Compound; Theory; Calculated band gap [eV]; experiment
scheelite-type lutetium lithium fluoride; DD-r2SCANH with spin-orbit coupling; 13.42; band gap 11.0 eV (scheelite)